Calculated properties

According to HSE06 on r²SCAN geometries, a Zn atom (neighbours O at 1.94, 1.96, 2.11, 2.18 and 2.39 Å; nearest metal Ga at 2.87 Å; 2.77 Å from the defect) at interstitial H (charge 0; as H on metal; nearest metals Zn at 1.8 Å, Zn at 1.9 Å, Ga at 2.5 Å, Zn at 2.8 Å and Ga at 3.2 Å) in amorphous InGaZnO4 cooled from the melt at 3 K/ps (remark: a learned potential made the glass; the structure isn't a minimum in HSE06; this form is never the stable one in HSE06) has a local s spin magnetization inside the PAW sphere of -0.002 electrons, a p-orbital spin population in the atom's PAW sphere of -0.002 electrons and a net spin of d character in the atom's projector augmented-wave sphere of 0.000 electrons.

According to r2SCAN meta-GGA, a Ga atom (neighbours O at 1.83, 1.85, 1.86 and 1.92 Å; nearest metal Zn at 3.08 Å; 4.72 Å from the defect) at an O vacancy (charge +1; the missing O was bonded to 2 In and 1 Ga; nearest metals In at 1.6 Å, In at 2.3 Å, Ga at 2.8 Å, Zn at 3.3 Å and Ga at 3.4 Å) in amorphous 1:3:2 indium-gallium-zinc oxide (remark: a learned potential made the glass; this form is never the stable one in HSE06) has a local s spin magnetization inside the PAW sphere of 0.002 electrons, a p-orbital spin population in the atom's PAW sphere of 0.002 electrons and a net spin of d character in the atom's projector augmented-wave sphere of 0.001 electrons.

According to LAK on r²SCAN geometries, an O atom (neighbours Ga at 1.88 Å (which has 3 O), Ga at 1.89 Å (4 O), In at 2.19 Å (5 O); 2.31 Å from the defect) at an O vacancy holding one H (charge 0; as H on metal; the missing O was bonded to 1 In and 3 Ga; nearest metals Ga at 1.9 Å, Ga at 2.1 Å, In at 2.3 Å, Ga at 2.3 Å and In at 3.5 Å) in amorphous In-Ga oxide (In:Ga = 1:5) (remark: a learned potential made the glass; it may ionize in a larger cell; this form is never the stable one in HSE06) has a local s spin magnetization inside the PAW sphere of 0.008 electrons and a p-orbital spin population in the atom's PAW sphere of 0.043 electrons.

According to HSE06 on r²SCAN geometries, a Ga atom (neighbours O at 1.86, 1.87, 1.91 and 2.01 Å; nearest metal Zn at 2.91 Å; 5.91 Å from the defect) at an O vacancy holding one H (charge 0; as H on metal; the missing O was bonded to 2 Ga and 1 Zn; nearest metals Ga at 1.8 Å, Zn at 2.0 Å, Ga at 2.9 Å, Zn at 3.0 Å and Zn at 3.1 Å) in amorphous Ga-Zn-O with Ga:Zn = 1:1 (remark: a learned potential made the glass; this form is never the stable one in HSE06) has a local s spin magnetization inside the PAW sphere of 0.003 electrons, a p-orbital spin population in the atom's PAW sphere of 0.003 electrons and a net spin of d character in the atom's projector augmented-wave sphere of 0.001 electrons.

According to LAK on r²SCAN geometries, an O atom (neighbours Zn at 1.95 Å (which has 4 O), In at 2.18 Å (4 O), In at 2.19 Å (6 O), In at 2.23 Å (5 O); 2.85 Å from the defect) at an O vacancy (charge +1; the missing O was bonded to 2 In and 2 Zn; nearest metals Zn at 1.9 Å, In at 2.0 Å, In at 2.5 Å, Zn at 3.0 Å and Ga at 3.4 Å) in amorphous 1:1:2 indium-gallium-zinc oxide (remark: a learned potential made the glass; this form is never the stable one in HSE06) has a local s spin magnetization inside the PAW sphere of 0.006 electrons and a p-orbital spin population in the atom's PAW sphere of 0.053 electrons.

At the r2SCAN meta-GGA level, a Ga atom (neighbours O at 1.83, 1.85, 1.87 and 1.87 Å; nearest metal Zn at 2.82 Å; 4.46 Å from the defect) at an O vacancy (charge +1; the missing O was bonded to 1 Ga and 3 Zn; nearest metals Ga at 1.6 Å, Zn at 2.0 Å, Zn at 2.2 Å, Zn at 2.3 Å and Zn at 3.2 Å) in amorphous Ga-Zn-O with Ga:Zn = 1:2 (remark: a learned potential made the glass; this form is never the stable one in HSE06) shows a local s spin magnetization inside the PAW sphere of 0.004 electrons, a p-orbital spin population in the atom's PAW sphere of 0.004 electrons and a net spin of d character in the atom's projector augmented-wave sphere of 0.001 electrons.

According to r2SCAN meta-GGA, an In atom (neighbours O at 2.13, 2.14, 2.15, 2.15, 2.27 and 2.36 Å; nearest metal Zn at 3.08 Å; 6.1 Å from the defect) at an O vacancy holding one H (charge 0; as H on metal; the missing O was bonded to 4 Zn; nearest metals Zn at 1.7 Å, Zn at 1.8 Å, Zn at 2.3 Å, Zn at 3.2 Å and Zn at 3.4 Å) in amorphous In-Zn-O with In:Zn = 1:2 (remark: a learned potential made the glass; this form is never the stable one in HSE06) has a local s spin magnetization inside the PAW sphere of 0.001 electrons, a p-orbital spin population in the atom's PAW sphere of 0.000 electrons and a net spin of d character in the atom's projector augmented-wave sphere of 0.000 electrons.

At the r2SCAN meta-GGA level, an In atom (neighbours O at 2.08, 2.12, 2.13, 2.15 and 2.17 Å; nearest metal Zn at 3.02 Å; 4.37 Å from the defect) at an O vacancy holding one H (charge 0; as H on metal; the missing O was bonded to 2 In and 2 Zn; nearest metals In at 1.8 Å, In at 2.0 Å, In at 2.5 Å, Zn at 2.5 Å and Zn at 2.8 Å) in amorphous In-Ga-Zn oxide (In:Ga:Zn = 5:1:6) (remark: a learned potential made the glass; it may ionize in a larger cell; this form is never the stable one in HSE06) shows a local s spin magnetization inside the PAW sphere of 0.002 electrons, a p-orbital spin population in the atom's PAW sphere of 0.002 electrons and a net spin of d character in the atom's projector augmented-wave sphere of 0.001 electrons.

At the HSE06 on r²SCAN geometries level, an In atom (neighbours O at 2.05, 2.07, 2.16, 2.17 and 2.22 Å; nearest metal Zn at 2.91 Å; 4.12 Å from the defect) at interstitial H (charge 0; as H on metal; nearest metals Zn at 1.7 Å, In at 2.1 Å, In at 3.0 Å, In at 3.1 Å and In at 3.2 Å) in amorphous In-Zn oxide (In:Zn = 5:1) (remark: a learned potential made the glass; the structure isn't a minimum in HSE06; this form is never the stable one in HSE06) shows a local s spin magnetization inside the PAW sphere of -0.001 electrons, a p-orbital spin population in the atom's PAW sphere of 0.000 electrons and a net spin of d character in the atom's projector augmented-wave sphere of 0.000 electrons.

According to LAK on r²SCAN geometries, an H atom (neighbours Ga at 1.61 Å (which has 4 O), Zn at 1.81 Å (4 O); nearest O at 2.32 and 2.48 Å) at an O vacancy holding one H (charge 0; as H on metal; the missing O was bonded to 1 Ga and 3 Zn; nearest metals Zn at 1.5 Å, Ga at 2.1 Å, Zn at 2.6 Å, Zn at 3.1 Å and Ga at 3.2 Å) in amorphous 1:3:6 indium-gallium-zinc oxide (remark: a learned potential made the glass; this form is never the stable one in HSE06) has a local s spin magnetization inside the PAW sphere of 0.002 electrons.

At the HSE06 on r²SCAN geometries level, a Zn atom (neighbours O at 1.91, 1.95, 2.03 and 2.03 Å; H at 1.78 Å; nearest metal In at 2.91 Å; 1.78 Å from the defect) at an O vacancy holding two H (charge +1; as two H on metals; the missing O was bonded to 3 In and 1 Zn; nearest metals In at 2.0 Å, Zn at 2.1 Å, In at 2.3 Å, In at 2.5 Å and Zn at 3.6 Å) in amorphous 2:1:2 indium-gallium-zinc oxide (remark: a learned potential made the glass; the structure isn't a minimum in HSE06; this form is never the stable one in HSE06) shows a local s spin magnetization inside the PAW sphere of -0.012 electrons, a p-orbital spin population in the atom's PAW sphere of -0.003 electrons and a net spin of d character in the atom's projector augmented-wave sphere of 0.067 electrons.

According to r2SCAN meta-GGA, an O atom (neighbours Ga at 1.90 Å (which has 4 O), Ga at 1.99 Å (4 O), Ga at 2.08 Å (6 O), Ga at 2.09 Å (5 O); 2.26 Å from the defect) at an O vacancy (charge +1; the missing O was bonded to 3 Ga; nearest metals Ga at 1.7 Å, Ga at 1.9 Å, Ga at 2.0 Å, Ga at 3.1 Å and Ga at 3.4 Å) in amorphous Ga2O3 (remark: a learned potential made the glass; this form is never the stable one in HSE06) has a local s spin magnetization inside the PAW sphere of 0.016 electrons and a p-orbital spin population in the atom's PAW sphere of 0.091 electrons.

According to HSE06 on r²SCAN geometries, an O atom (neighbours Ga at 1.92 Å (which has 4 O), Zn at 2.02 Å (4 O), Zn at 2.03 Å (3 O), Zn at 2.10 Å (5 O); 2.88 Å from the defect) at an O vacancy (charge +1; the missing O was bonded to 1 In and 3 Zn; nearest metals Zn at 1.7 Å, Zn at 1.9 Å, In at 2.1 Å, Zn at 2.5 Å and Ga at 3.6 Å) in amorphous 1:1:4 indium-gallium-zinc oxide (remark: a learned potential made the glass; it may ionize in a larger cell; this form is never the stable one in HSE06) has a local s spin magnetization inside the PAW sphere of 0.007 electrons and a p-orbital spin population in the atom's PAW sphere of 0.038 electrons.

According to LAK on r²SCAN geometries, an O atom (neighbours Ga at 1.80 Å (which has 3 O), In at 2.11 Å (5 O), In at 2.11 Å (5 O); 3.14 Å from the defect) at an O vacancy (charge +1; the missing O was bonded to 3 In and 1 Ga; nearest metals Ga at 1.9 Å, In at 2.3 Å, In at 2.5 Å, In at 2.8 Å and In at 3.5 Å) in amorphous 10:1:1 indium-gallium-zinc oxide (remark: a learned potential made the glass; this form is never the stable one in HSE06) has a local s spin magnetization inside the PAW sphere of 0.005 electrons and a p-orbital spin population in the atom's PAW sphere of 0.039 electrons.

According to r2SCAN meta-GGA, an O atom (neighbours Ga at 1.90 Å (which has 4 O), Ga at 1.91 Å (3 O), Zn at 2.07 Å (3 O), Zn at 2.20 Å (4 O); 2.7 Å from the defect) at an O vacancy holding one H (charge 0; as H on metal; the missing O was bonded to 1 In, 1 Ga and 2 Zn; nearest metals Zn at 1.7 Å, Zn at 1.9 Å, Ga at 2.2 Å, In at 2.4 Å and Ga at 3.5 Å) in amorphous In-Ga-Zn oxide (In:Ga:Zn = 1:4:1) (remark: a learned potential made the glass; this form is never the stable one in HSE06) has a local s spin magnetization inside the PAW sphere of 0.009 electrons and a p-orbital spin population in the atom's PAW sphere of 0.054 electrons.

At the HSE06 on r²SCAN geometries level, an O atom (neighbours Ga at 1.79 Å (which has 3 O), In at 2.12 Å (5 O), In at 2.22 Å (7 O); 2.72 Å from the defect) at an O vacancy (charge +1; the missing O was bonded to 2 Ga; nearest metals Ga at 1.7 Å, Ga at 1.9 Å, Ga at 2.6 Å, In at 3.3 Å and In at 3.6 Å) in amorphous In-Ga oxide (In:Ga = 1:2) (remark: a learned potential made the glass; this form is never the stable one in HSE06) shows a local s spin magnetization inside the PAW sphere of 0.006 electrons and a p-orbital spin population in the atom's PAW sphere of 0.072 electrons.

According to HSE06 on r²SCAN geometries, a Ga atom (neighbours O at 1.86, 1.91, 1.93, 1.99 and 2.18 Å; nearest metal Ga at 3.01 Å; 4.44 Å from the defect) at an O vacancy (charge +1; the missing O was bonded to 3 Ga; nearest metals Ga at 1.7 Å, Ga at 1.9 Å, Ga at 2.1 Å, Ga at 2.8 Å and Zn at 3.1 Å) in amorphous Ga-Zn-O with Ga:Zn = 5:1 (remark: a learned potential made the glass; this form is never the stable one in HSE06) has a local s spin magnetization inside the PAW sphere of 0.004 electrons, a p-orbital spin population in the atom's PAW sphere of 0.003 electrons and a net spin of d character in the atom's projector augmented-wave sphere of 0.001 electrons.

According to HSE06 on r²SCAN geometries, a Ga atom (neighbours O at 1.83, 1.84 and 1.84 Å; nearest metal Ga at 2.92 Å; 1.72 Å from the defect) with the most spin in its sphere at an O vacancy (charge +1; the missing O was bonded to 1 In and 2 Ga; nearest metals Ga at 1.7 Å, Ga at 2.2 Å, In at 2.2 Å, In at 3.2 Å and Ga at 3.2 Å) in amorphous In-Ga oxide (In:Ga = 3:1) (remark: a learned potential made the glass; this form is never the stable one in HSE06) has a local s spin magnetization inside the PAW sphere of 0.087 electrons, a p-orbital spin population in the atom's PAW sphere of 0.108 electrons and a net spin of d character in the atom's projector augmented-wave sphere of 0.011 electrons.

At the HSE06 on r²SCAN geometries level, an O atom (neighbours Ga at 1.87 Å (which has 4 O), Ga at 1.92 Å (4 O), In at 2.32 Å (6 O); 1.72 Å from the defect) at an O vacancy (charge +1; the missing O was bonded to 3 Ga; nearest metals Ga at 1.8 Å, Ga at 2.0 Å, Ga at 2.5 Å, In at 3.4 Å and Ga at 3.9 Å) in amorphous In-Ga-O with In:Ga = 1:1 (remark: a learned potential made the glass; it may ionize in a larger cell; this form is never the stable one in HSE06) shows a local s spin magnetization inside the PAW sphere of 0.011 electrons and a p-orbital spin population in the atom's PAW sphere of 0.038 electrons.

At the r2SCAN meta-GGA level, an In atom (neighbours O at 2.09, 2.11, 2.11, 2.14 and 2.22 Å; nearest metal Zn at 3.15 Å; 2.44 Å from the defect) at an O vacancy (charge +1; the missing O was bonded to 2 In, 1 Ga and 1 Zn; nearest metals In at 2.4 Å, In at 2.4 Å, Zn at 2.5 Å, Ga at 2.7 Å and Ga at 3.2 Å) in amorphous 2:1:3 indium-gallium-zinc oxide (remark: a learned potential made the glass; it may ionize in a larger cell; this form is never the stable one in HSE06) shows a local s spin magnetization inside the PAW sphere of 0.006 electrons, a p-orbital spin population in the atom's PAW sphere of 0.004 electrons and a net spin of d character in the atom's projector augmented-wave sphere of 0.001 electrons.

At the LAK on r²SCAN geometries level, a Zn atom (neighbours O at 1.92, 1.95 and 1.96 Å; nearest metal Zn at 2.53 Å; 2.18 Å from the defect) with the most spin in its sphere at an O vacancy (charge +1; the missing O was bonded to 5 Zn; nearest metals Zn at 2.2 Å, Zn at 2.2 Å, Zn at 2.3 Å, Zn at 2.4 Å and Zn at 2.7 Å) in amorphous Ga-Zn oxide (Ga:Zn = 1:5) (remark: a learned potential made the glass; it may ionize in a larger cell; this form is never the stable one in HSE06) shows a local s spin magnetization inside the PAW sphere of 0.055 electrons, a p-orbital spin population in the atom's PAW sphere of 0.052 electrons and a net spin of d character in the atom's projector augmented-wave sphere of 0.007 electrons.

According to HSE06 on r²SCAN geometries, a Zn atom (neighbours O at 1.89, 1.96 and 2.01 Å; nearest metal In at 2.86 Å; 2.28 Å from the defect) at an O vacancy (charge +1; the missing O was bonded to 4 Zn; nearest metals Zn at 1.9 Å, Zn at 2.1 Å, Zn at 2.3 Å, Zn at 2.4 Å and Zn at 3.4 Å) in amorphous In-Zn-O with In:Zn = 1:3 (remark: a learned potential made the glass; the structure isn't a minimum in HSE06; it may ionize in a larger cell; this form is never the stable one in HSE06) has a local s spin magnetization inside the PAW sphere of 0.008 electrons, a p-orbital spin population in the atom's PAW sphere of 0.012 electrons and a net spin of d character in the atom's projector augmented-wave sphere of 0.006 electrons.

At the LAK on r²SCAN geometries level, an In atom (neighbours O at 2.06, 2.09, 2.15, 2.22 and 2.57 Å; nearest metal Ga at 3.23 Å; 4.42 Å from the defect) at an O vacancy (charge +1; the missing O was bonded to 3 In and 1 Zn; nearest metals In at 2.0 Å, Zn at 2.1 Å, In at 2.3 Å, In at 2.3 Å and In at 3.7 Å) in amorphous 2:1:1 indium-gallium-zinc oxide (remark: a learned potential made the glass; it may ionize in a larger cell; this form is never the stable one in HSE06) shows a local s spin magnetization inside the PAW sphere of 0.011 electrons, a p-orbital spin population in the atom's PAW sphere of 0.006 electrons and a net spin of d character in the atom's projector augmented-wave sphere of 0.000 electrons.

At the LAK on r²SCAN geometries level, an In atom (neighbours O at 2.05, 2.06, 2.07 and 2.08 Å; nearest metal Zn at 3.11 Å; 4.8 Å from the defect) at an O vacancy (charge +1; the missing O was bonded to 1 In and 2 Ga; nearest metals Ga at 1.8 Å, Ga at 2.1 Å, In at 2.6 Å, Ga at 3.3 Å and Zn at 3.6 Å) in amorphous In-Ga-Zn oxide (In:Ga:Zn = 3:2:1) (remark: a learned potential made the glass; it may ionize in a larger cell; this form is never the stable one in HSE06) shows a local s spin magnetization inside the PAW sphere of 0.004 electrons, a p-orbital spin population in the atom's PAW sphere of 0.001 electrons and a net spin of d character in the atom's projector augmented-wave sphere of 0.000 electrons.